With harmonic transition-state theory on rev-vdW-DF2, we obtain for O₂(ad) → 2 O(ad) on the Me-amd-precovered Ru(0001) surface, 3.1 Me-amd per nm² (1.59 nm² cell, Me-amd: N,N'-dimethylacetamidinate) (remark: this method missed its lab check on clean surfaces' barriers; any barrier to entering the layer is left out) a log10 γ (reaction probability per gas-phase collision with the surface, no blocking by the layer, 300 °C) of 0.0.